First-principles data

According to r²SCAN, CaNi6B4 [P-3m1] has a NN B–B separation of 1.76 Å, a nearest-neighbour Ni–B distance of 2.01 Å and a nearest-neighbour Ca–Ni distance of 3.04 Å. At the r²SCAN level, monoclinic Y2CuAu [P21/m] shows a ratio of absorption cross-section to particle volume for a small sphere suspended in water at wavelengths of 400 to 700 nm of 30 μm²/μm³ and a ratio of absorption cross-section to particle volume for a small sphere suspended in water at wavelengths of 700 to 1350 nm of 5.4 μm²/μm³. At the r²SCAN level, hexagonal LiGaGe [P63mc] shows an occupation n_4s per Ga atom of 1.1, a DOS-weighted average of E − EF over occupied Ga 4s states of -7.79 eV, an occupation n_4p per Ga atom of 2.2, a DOS-weighted average of E − EF over occupied Ga 4p states of -4.54 eV, an occupation n_4s per Ge atom of 1.3 and a DOS-weighted average of E − EF over occupied Ge 4s states of -9.55 eV. According to r²SCAN, hexagonal Lu3NiGa5 [P-62m] has a G of 72.4 GPa, an elastic modulus of 175 GPa, a Poisson coefficient of 0.21, a ρ of 9.59 g/cm3, a bulk modulus of elasticity of 98.8 GPa and a universal anisotropy index A^U of 0.26.